Calculations on Co₃AuGa₂ (space group Pmma, orthorhombic) with DFT (r2SCAN) yield a volume of 13.2 Å³/atom.